Simulation summary

[DFT-LDA] polar o-phase of Hf0.5Zr0.5O2 (Pca2_1) with Ge substituting 6.25% of the cations and 3.12% of the O sites left vacant without charge compensation, zero stress, single Hf15Zr15Ge2O62 SQS, single domain, axis 1 ∥ long axis, axis 3 ∥ P (fluorite reference) (remark: not checked against measurements): elastic stiffness coefficient c11 (Voigt notation) = 322 GPa, elastic stiffness coefficient c22 (Voigt notation) = 331 GPa, elastic stiffness coefficient c33 (Voigt notation) = 307 GPa, elastic stiffness coefficient c23 (Voigt notation) = 90 GPa, elastic stiffness coefficient c13 (Voigt notation) = 72 GPa, elastic stiffness coefficient c12 (Voigt notation) = 109 GPa
[r2SCAN+rVV10] wurtzite Al0.67Sc0.33N with Lu on 8.33% of the cation sites, stress-free, one quasi-random Al28Sc16Lu4N48 cell, single domain (remark: not checked against measurements): elastic stiffness coefficient c11 (Voigt notation) = 287 GPa, elastic stiffness coefficient c12 (Voigt notation) = 150 GPa, elastic stiffness coefficient c13 (Voigt notation) = 135 GPa, elastic stiffness coefficient c33 (Voigt notation) = 189 GPa, elastic stiffness coefficient c44 (Voigt notation) = 100 GPa
[r2SCAN+rVV10] wurtzite-structure ZnO with 8.33% of its cation sites occupied by Sr, cell and ions relaxed to zero stress, one Zn44Sr4O48 SQS cell, single ferroelectric domain (remark: not checked against measurements): elastic stiffness coefficient c11 (Voigt notation) = 189 GPa, elastic stiffness coefficient c12 (Voigt notation) = 123 GPa, elastic stiffness coefficient c13 (Voigt notation) = 111 GPa, elastic stiffness coefficient c33 (Voigt notation) = 192 GPa, elastic stiffness coefficient c44 (Voigt notation) = 33 GPa
[DFT-LDA] indium-doped wurtzite AlN (8.33% of cation sites) with dopants only in alternate basal planes, fully relaxed Al44In4N48 supercell, single-domain (remark: not checked against measurements): elastic stiffness coefficient c11 (Voigt notation) = 375 GPa, elastic stiffness coefficient c12 (Voigt notation) = 140 GPa, elastic stiffness coefficient c13 (Voigt notation) = 111 GPa, elastic stiffness coefficient c33 (Voigt notation) = 365 GPa, elastic stiffness coefficient c44 (Voigt notation) = 107 GPa
[r2SCAN meta-GGA] wurtzite Ga0.75Sc0.25N with Gd on 12.5% of the cation sites, stress-free, one quasi-random Ga30Sc12Gd6N48 cell, single domain (remark: not checked against measurements): elastic stiffness coefficient c11 (Voigt notation) = 250 GPa, elastic stiffness coefficient c12 (Voigt notation) = 135 GPa, elastic stiffness coefficient c13 (Voigt notation) = 117 GPa, elastic stiffness coefficient c33 (Voigt notation) = 205 GPa, elastic stiffness coefficient c44 (Voigt notation) = 73 GPa
[r2SCAN+rVV10] polar orthorhombic (Pca21) HfO2 with Sc on 6.25% of the cation sites and compensating vacancies on 1.56% of the O sites, (111) film at -2% biaxial strain, one quasi-random Hf30Sc2O63 cell, single domain, axis 1 the long one and 3 along the polarization as counted from fluorite (remark: not checked against measurements): elastic stiffness coefficient c11 (Voigt notation) = 442 GPa, elastic stiffness coefficient c22 (Voigt notation) = 420 GPa, elastic stiffness coefficient c33 (Voigt notation) = 414 GPa, elastic stiffness coefficient c23 (Voigt notation) = 146 GPa, elastic stiffness coefficient c13 (Voigt notation) = 144 GPa, elastic stiffness coefficient c12 (Voigt notation) = 186 GPa
[r2SCAN meta-GGA] nonstoichiometric wurtzite-type Zn0.67Mg0.33O in which 4.17% of the oxygen positions are left empty and uncompensated, cell and ions relaxed to zero stress, one Zn32Mg16O46 SQS cell, single ferroelectric domain (remark: not checked against measurements): elastic stiffness coefficient c11 (Voigt notation) = 198 GPa, elastic stiffness coefficient c12 (Voigt notation) = 109 GPa, elastic stiffness coefficient c13 (Voigt notation) = 95 GPa, elastic stiffness coefficient c33 (Voigt notation) = 178 GPa, elastic stiffness coefficient c44 (Voigt notation) = 45 GPa
[HSE06 hybrid DFT] wurtzite Al0.75Sc0.25N co-doped with Ca (8.33% of cation sites) and Ti (8.33% of cation sites), cell and ions relaxed to zero stress, one Al28Sc12Ti4Ca4N48 SQS cell, single ferroelectric domain (remark: not checked against measurements): elastic stiffness coefficient c11 (Voigt notation) = 285 GPa, elastic stiffness coefficient c12 (Voigt notation) = 145 GPa, elastic stiffness coefficient c13 (Voigt notation) = 127 GPa, elastic stiffness coefficient c33 (Voigt notation) = 202 GPa, elastic stiffness coefficient c44 (Voigt notation) = 96 GPa